Formula	Symmetry	Case	Functional	Surface energy σ [J/m²]
Nb5 Ru6 Ta1(010) surface	Immm	10.3 Å film	MACE-MPA-0 (machine-learned potential)	2.46